Computed values

cubic ReV [Pm-3m, No. 221] | LDA | E_form: -0.4 eV atom⁻¹
Zr3GeO8 [C2/m] | r2SCAN | E_form: -3.2 eV atom⁻¹
rhombohedral C7Ge3Si4 [R3m, No. 160] | AM05 (remark: doubtful: it includes the strain energy of another functional's geometry) | E_form: 0.0 eV atom⁻¹
tetragonal AlCLaTi2 [P4/mmm, No. 123] | SCAN+rVV10 | E_form: -0.2 eV atom⁻¹
tetragonal AgBa2CuN [P4/mmm, No. 123] | WC | E_form: -0.4 eV atom⁻¹
monoclinic Pb4S2SnTe3 [Cm, No. 8] | PBEsol | E_form: -0.4 eV atom⁻¹
trigonal ClMgO6Tl [P312, No. 149] | PBEsol | E_form: -0.4 eV atom⁻¹
hexagonal Al3CuY3Zn2 [P-62m, No. 189] | r2SCAN | E_form: -0.5 eV atom⁻¹
monoclinic AgInSeTe [Cc, No. 9] | HSE06 | E_form: -0.5 eV atom⁻¹
trigonal Ga3In3N8Y2 [P3m1, No. 156] | SCAN (remark: doubtful: it includes the strain energy of another functional's geometry) | E_form: -0.6 eV atom⁻¹
tetragonal AgPdZr4 [P4/mmm, No. 123] | HSE06 | E_form: -0.3 eV atom⁻¹
rhombohedral In4N4SZn [R3m, No. 160] | PBEsol | E_form: -0.1 eV atom⁻¹
rhombohedral Nb2RuTi2 [R-3m, No. 166] | LDA | E_form: -0.2 eV atom⁻¹
orthorhombic Co2HfSc3 [Fmm2, No. 42] | SevenNet-0 (machine-learned potential) | E_form: -0.3 eV atom⁻¹
LaBiAl2O6 [R3] | LDA | E_form: -3.0 eV atom⁻¹
monoclinic AlInS2Te [Cm, No. 8] | r²SCAN+rVV10 | E_form: -0.7 eV atom⁻¹